Simulation summary

Crystal; Space group; Functional; Enthalpy of formation [eV per atom]
CaZr(BO3)2; R-3; r2SCAN meta-GGA; -3.17